DFT results

monoclinic ordered Pt2Ge0.25Si0.75 (space group P2/m) by GGA-PBEsol => V/N 16 Å3/atom